{"formula": "the reaction CH3CH(CH3)OH* → CH3CH(CH2)OH* + H* on Ni(111)", "xc": "harmonic transition-state theory on r²SCAN+rVV10//rev-vdW-DF2", "remark": "the same calculation in rev-vdW-DF2 missed its lab check on barriers", "log10 of the forward rate constant in s⁻¹ at 200 °C": 4.7, "log10 of the forward rate constant in s⁻¹ at 300 °C": 6.0, "log10 of the forward rate constant in s⁻¹ at 400 °C": 6.9, "log10 of the reverse reaction rate per site in s⁻¹ at unit coverages and 300 °C": 6.9, "log10 of the fraction of gas-phase collisions with the surface that lead to reaction at 300 °C": -3.1}
{"formula": "reaction NH* + O* → OH* + N* on N/Ti-terminated TiN(100)", "xc": "harmonic transition-state theory on rev-vdW-DF2", "remark": "this method missed its lab check on barriers", "common logarithm of the rate constant of the forward reaction in s⁻¹ per site, at 200 °C and unit coverages": 0.7, "common logarithm of the rate constant of the forward reaction in s⁻¹ per site, at 300 °C and unit coverages": 2.7, "common logarithm of the rate constant of the forward reaction in s⁻¹ per site, at 400 °C and unit coverages": 4.0, "log10 of the reverse reaction rate per site in s⁻¹ at unit coverages and 300 °C": 10.6}
{"formula": "H2* → 2 H* on the Al-terminated (110) surface of Al3Ta", "xc": "harmonic transition-state theory on r²SCAN+rVV10//rev-vdW-DF2", "remark": "the same calculation in rev-vdW-DF2 missed its lab check on barriers", "log10 of the forward rate constant in s⁻¹ at 200 °C": 0.1, "log10 of the forward rate constant in s⁻¹ at 300 °C": 1.8, "log10 of the forward rate constant in s⁻¹ at 400 °C": 3.0, "log10 of the reverse reaction rate per site in s⁻¹ at unit coverages and 300 °C": 6.0, "log10 of the fraction of gas-phase collisions with the surface that lead to reaction at 300 °C": -9.8}
{"formula": "elementary reaction SiN* → N* + Si* on the Si-terminated (011) surface of PtSi in the b < a < c axis setting", "xc": "harmonic transition-state theory on rev-vdW-DF2", "remark": "this method missed its lab check on barriers; the surface itself rearranges", "log10 of the forward rate constant in s⁻¹ at 200 °C": -1.6, "log10 of the forward rate constant in s⁻¹ at 300 °C": 0.9, "log10 of the forward rate constant in s⁻¹ at 400 °C": 2.6, "log10 of the reverse reaction rate per site in s⁻¹ at unit coverages and 300 °C": 10.3}
{"formula": "NiSi(111), Ni/Si-terminated: cyclo[CH(SiI)CHCHCHCH]* → cyclo[CH(Si)CHCHCHCH]* + I*", "xc": "harmonic transition-state theory on optB88-vdW//rev-vdW-DF2", "remark": "the same calculation in rev-vdW-DF2 missed its lab check on barriers; the surface itself rearranges", "log10 of the forward rate constant in s⁻¹ at 200 °C": 9.9, "log10 of the forward rate constant in s⁻¹ at 300 °C": 10.4, "log10 of the forward rate constant in s⁻¹ at 400 °C": 10.7, "log10 of the reverse reaction rate per site in s⁻¹ at unit coverages and 300 °C": 4.1}
{"formula": "the reaction cyclo[CH(Si)CHCHCHCH]* → (Cp)* + Si* on Si-terminated TiSi(210) (axes b < c < a)", "xc": "harmonic transition-state theory on RPBE//rev-vdW-DF2", "remark": "the saddle has no imaginary mode on a rigid slab; the saddle is mainly another motion than the bond's breaking", "log10 of the forward rate constant in s⁻¹ at 200 °C": 7.8, "log10 of the forward rate constant in s⁻¹ at 300 °C": 8.7, "log10 of the forward rate constant in s⁻¹ at 400 °C": 9.3, "log10 of the reverse reaction rate per site in s⁻¹ at unit coverages and 300 °C": 3.9}
{"formula": "reaction RhCp(CO)* → Rh(CO)* + (Cp)* on Rh(111)", "xc": "harmonic transition-state theory on rev-vdW-DF2", "remark": "this method missed its lab check on barriers; DFT didn't follow the whole path", "log10 of the forward rate constant in s⁻¹ at 200 °C": 5.7, "log10 of the forward rate constant in s⁻¹ at 300 °C": 7.0, "log10 of the forward rate constant in s⁻¹ at 400 °C": 8.0, "log10 of the reverse reaction rate per site in s⁻¹ at unit coverages and 300 °C": 6.4}
{"formula": "reaction Mo((CH3)3CN)2(N(CH3)2)(NH)* → Mo((CH3)3CN)2(HN(CH3)2)N* on Mo/N-terminated β-Mo2N(001)", "xc": "harmonic transition-state theory on r²SCAN+rVV10//rev-vdW-DF2", "remark": "the same calculation in rev-vdW-DF2 missed its lab check on barriers; the program warned about an electronic state; a much lower path may exist", "log10 of the forward rate constant in s⁻¹ at 200 °C": -8.8, "log10 of the forward rate constant in s⁻¹ at 300 °C": -4.9, "log10 of the forward rate constant in s⁻¹ at 400 °C": -2.1, "log₁₀ of the backward rate constant k_b (s⁻¹) at 300 °C": 7.2}
{"formula": "the reaction WO(C2H4)F3* → WOF3* + C2H4* on W(110)", "xc": "harmonic transition-state theory on optB88-vdW//rev-vdW-DF2", "remark": "the same calculation in rev-vdW-DF2 missed its lab check on barriers", "log10 of the forward rate constant in s⁻¹ at 200 °C": 10.0, "log10 of the forward rate constant in s⁻¹ at 300 °C": 10.6, "log10 of the forward rate constant in s⁻¹ at 400 °C": 11.0, "log10 of the reverse reaction rate per site in s⁻¹ at unit coverages and 300 °C": 3.2}
{"formula": "decomposition of adsorbed CH3NCH2 to adsorbed CH3NCH and adsorbed H on silicon-terminated HfSi(210) (indexed with b < c < a)", "xc": "harmonic transition-state theory on optB88-vdW//rev-vdW-DF2", "remark": "the same calculation in rev-vdW-DF2 missed its lab check on barriers", "log10 of the forward rate constant in s⁻¹ at 200 °C": 8.2, "log10 of the forward rate constant in s⁻¹ at 300 °C": 9.1, "log10 of the forward rate constant in s⁻¹ at 400 °C": 9.8, "log10 of the reverse reaction rate per site in s⁻¹ at unit coverages and 300 °C": 8.5, "log10 of the fraction of gas-phase collisions with the surface that lead to reaction at 300 °C": 0.0}
{"formula": "elementary step CH3N(CH)CH3* → CH3N(CH)CH2* + H* on the Ni-terminated (100) surface of δ-Ni2Si (axes b < a < c)", "xc": "harmonic transition-state theory on r²SCAN+rVV10//rev-vdW-DF2", "remark": "the same calculation in rev-vdW-DF2 missed its lab check on barriers", "log10 of the forward rate constant in s⁻¹ at 200 °C": 6.7, "log10 of the forward rate constant in s⁻¹ at 300 °C": 7.6, "log10 of the forward rate constant in s⁻¹ at 400 °C": 8.3, "log10 of the reverse reaction rate per site in s⁻¹ at unit coverages and 300 °C": 8.2}
{"formula": "bond scission of adsorbed CH3O that gives HCHO* and H* on cobalt (0001)", "xc": "harmonic transition-state theory on rev-vdW-DF2", "remark": "this method missed its lab check on barriers", "log10 of the forward rate constant in s⁻¹ at 200 °C": 4.8, "log10 of the forward rate constant in s⁻¹ at 300 °C": 6.2, "log10 of the forward rate constant in s⁻¹ at 400 °C": 7.2, "log10 of the reverse reaction rate per site in s⁻¹ at unit coverages and 300 °C": 8.2}
{"formula": "BN* + * → B* + N* on Ir(211), with * a surface site", "xc": "harmonic transition-state theory on RPBE//rev-vdW-DF2", "remark": "the barrier may be too low, as DFT didn't follow the whole path", "log10 of the forward rate constant in s⁻¹ at 200 °C": 0.0, "log10 of the forward rate constant in s⁻¹ at 300 °C": 2.3, "log10 of the forward rate constant in s⁻¹ at 400 °C": 3.9, "log10 of the reverse reaction rate per site in s⁻¹ at unit coverages and 300 °C": 0.9}
{"formula": "the reaction Al(N(CH3)2)3Br* → Al(N(CH3)2)3* + Br* on Al-terminated Al3Ti(110)", "xc": "harmonic transition-state theory on rev-vdW-DF2", "remark": "this method missed its lab check on barriers", "log10 of the forward rate constant in s⁻¹ at 200 °C": 5.8, "log10 of the forward rate constant in s⁻¹ at 300 °C": 7.2, "log10 of the forward rate constant in s⁻¹ at 400 °C": 8.2, "log10 of the reverse reaction rate per site in s⁻¹ at unit coverages and 300 °C": 3.2}
{"formula": "the reaction SiFN(CH3)2* → N(CH3)2* + SiF* on Si-terminated NbSi2(10-12)", "xc": "harmonic transition-state theory on r²SCAN+rVV10//rev-vdW-DF2", "remark": "the same calculation in rev-vdW-DF2 missed its lab check on barriers; the barrier may be too low, as DFT didn't follow the whole path", "log10 of the forward rate constant in s⁻¹ at 200 °C": 9.2, "log10 of the forward rate constant in s⁻¹ at 300 °C": 9.9, "log10 of the forward rate constant in s⁻¹ at 400 °C": 10.4, "log10 of the reverse reaction rate per site in s⁻¹ at unit coverages and 300 °C": 6.4}
{"formula": "cyclo[CH(SiI3)CHCHCHCH](ads) → C5H5(ads) + SiI3(ads) over Si-terminated NiSi2 (111)", "xc": "harmonic transition-state theory on optB88-vdW//rev-vdW-DF2", "remark": "the same calculation in rev-vdW-DF2 missed its lab check on barriers; a lower path, on which other bonds change too, may exist", "log10 of the forward rate constant in s⁻¹ at 200 °C": 0.1, "log10 of the forward rate constant in s⁻¹ at 300 °C": 2.7, "log10 of the forward rate constant in s⁻¹ at 400 °C": 4.5, "log10 of the reverse reaction rate per site in s⁻¹ at unit coverages and 300 °C": -2.5, "log10 of the fraction of gas-phase collisions with the surface that lead to reaction at 300 °C": -1.9}
{"formula": "N2H4* dissociation to NH2NH* + H* on O/Mo(110) with 10.7 O atoms/nm²", "case": "cell cross-section 1.12 nm^2", "xc": "harmonic transition-state theory on optB88-vdW//rev-vdW-DF2", "remark": "the same calculation in rev-vdW-DF2 missed its lab check on clean surfaces' barriers; the layer has a lower arrangement that the search missed; the barrier may be too high, as the path starts above the reactants' lowest state", "log10 of the forward rate constant in s⁻¹ at 200 °C": 2.4, "log10 of the forward rate constant in s⁻¹ at 300 °C": 4.2, "log10 of the forward rate constant in s⁻¹ at 400 °C": 5.5}
{"formula": "dissociation step CH2NH2(a) → CH2(a) + NH2(a) on the Si-terminated C49-TiSi2(021) slab (bulk cell with a < c < b)", "xc": "harmonic transition-state theory on r²SCAN+rVV10//rev-vdW-DF2", "remark": "the same calculation in rev-vdW-DF2 missed its lab check on barriers", "log10 of the forward rate constant in s⁻¹ at 200 °C": -3.1, "log10 of the forward rate constant in s⁻¹ at 300 °C": -0.2, "log10 of the forward rate constant in s⁻¹ at 400 °C": 1.8, "log10 of the reverse reaction rate per site in s⁻¹ at unit coverages and 300 °C": -9.4}
{"formula": "bond scission of adsorbed CH2CCH2 that gives CH2CCH* and H* on copper (111)", "xc": "harmonic transition-state theory on r²SCAN+rVV10//rev-vdW-DF2", "remark": "the same calculation in rev-vdW-DF2 missed its lab check on barriers", "log10 of the forward rate constant in s⁻¹ at 200 °C": 4.1, "log10 of the forward rate constant in s⁻¹ at 300 °C": 5.7, "log10 of the forward rate constant in s⁻¹ at 400 °C": 6.9, "log10 of the reverse reaction rate per site in s⁻¹ at unit coverages and 300 °C": 4.0, "log10 of the fraction of gas-phase collisions with the surface that lead to reaction at 300 °C": -2.8}
{"formula": "the reaction Al(Me-amd)(C2H5)2* → Al(Me-amd)(C2H5)* + C2H5* on Al/Ir-terminated IrAl(110)", "case": "Me-amd: N,N'-dimethylacetamidinate", "xc": "harmonic transition-state theory on optB88-vdW//rev-vdW-DF2", "remark": "the same calculation in rev-vdW-DF2 missed its lab check on barriers", "log10 of the forward rate constant in s⁻¹ at 200 °C": 13.0, "log10 of the forward rate constant in s⁻¹ at 300 °C": 13.1, "log10 of the forward rate constant in s⁻¹ at 400 °C": 13.1, "log10 of the reverse reaction rate per site in s⁻¹ at unit coverages and 300 °C": 9.2, "log10 of the fraction of gas-phase collisions with the surface that lead to reaction at 300 °C": 0.0}
{"formula": "reaction Ir(acac)(CO)2* → Ir(CO)2* + acac* on Si-terminated IrSi(011) (axes b < a < c)", "case": "acac: acetylacetonate", "xc": "harmonic transition-state theory on optB88-vdW//rev-vdW-DF2", "remark": "the same calculation in rev-vdW-DF2 missed its lab check on barriers", "log10 of the forward rate constant in s⁻¹ at 200 °C": 13.0, "log10 of the forward rate constant in s⁻¹ at 300 °C": 13.1, "log10 of the forward rate constant in s⁻¹ at 400 °C": 13.1, "log10 of the reverse reaction rate per site in s⁻¹ at unit coverages and 300 °C": 3.5, "log10 of the fraction of gas-phase collisions with the surface that lead to reaction at 300 °C": 0.0}
{"formula": "the reaction Ru(dmbd)* → Ru(CH3C(CH)C(CH2)CH3)* + H* on Ru(10-15)", "case": "dmbd: 2,3-dimethylbutadiene", "xc": "harmonic transition-state theory on optB88-vdW//rev-vdW-DF2", "remark": "the same calculation in rev-vdW-DF2 missed its lab check on barriers", "log10 of the forward rate constant in s⁻¹ at 200 °C": 6.6, "log10 of the forward rate constant in s⁻¹ at 300 °C": 7.8, "log10 of the forward rate constant in s⁻¹ at 400 °C": 8.7, "log10 of the reverse reaction rate per site in s⁻¹ at unit coverages and 300 °C": 5.7}
{"formula": "bond-breaking step that turns adsorbed HN(CH3)2 into adsorbed N(CH3)2 plus hydrogen adatom on Al/Sc-terminated Al3Sc(111)", "xc": "harmonic transition-state theory on r²SCAN+rVV10//rev-vdW-DF2", "remark": "the same calculation in rev-vdW-DF2 missed its lab check on barriers", "log10 of the forward rate constant in s⁻¹ at 200 °C": 3.0, "log10 of the forward rate constant in s⁻¹ at 300 °C": 4.9, "log10 of the forward rate constant in s⁻¹ at 400 °C": 6.2, "log10 of the reverse reaction rate per site in s⁻¹ at unit coverages and 300 °C": 3.3, "log10 of the fraction of gas-phase collisions with the surface that lead to reaction at 300 °C": -1.7}
{"formula": "CH3CHCH_ads → CH2CHCH_ads + H_ads on aluminum-terminated theta-phase CuAl2(001)", "xc": "harmonic transition-state theory on RPBE//rev-vdW-DF2", "log10 of the forward rate constant in s⁻¹ at 200 °C": 0.7, "log10 of the forward rate constant in s⁻¹ at 300 °C": 2.8, "log10 of the forward rate constant in s⁻¹ at 400 °C": 4.4, "log10 of the reverse reaction rate per site in s⁻¹ at unit coverages and 300 °C": 6.7}